Computed values

compound  space group  case  theory  remark  electron effective mass [mₑ]
cubic CsGeCl$_{3}$  #221  -  DFT-r2SCAN  -  0.17
Al8P7As  R3m  +1.5% biaxial strain in the (0001) plane  DFT-PBE  -  0.34
Y$_{3}$BiO$_{4}$Se$_{2}$  #38  -1% biaxial strain in the (010) plane  DFT (LDA)  -  0.93
HfSnSe$_{4}$  #164  -  optB88-vdW  -  0.39
Li16Ta2N8O  R-3  -  PW91  -  0.81
rutile GeO2  P42/mnm  -1% uniaxial strain along [001]  DFT-PBEsol  -  0.24
PbSi$_{4}$C$_{5}$  #156  -  GFN1-xTB (tight binding)  -  0.98
Cd$_{3}$AlGaSnO$_{8}$  #8  +1% biaxial strain in the (010) plane  SCAN  -  0.20
SnCO4  C2  -  DFT-PBE  -  0.69
PbSrHf$_{2}$O$_{6}$  #25  -  DFT-r2SCAN  doubtful  1.01
orthorhombic Mn2SeSO8  Amm2  -  DFT (LDA)  -  1.23
BAs  #187  -  rev-vdW-DF2  -  0.35